compound & case & functional & ε⊥ (normal to the (001) plane) [%] \\
\hline
tetragonal perovskite PbTiO3 & (001) plane strained biaxially by +1% & DFT-PBE & -2.228 \\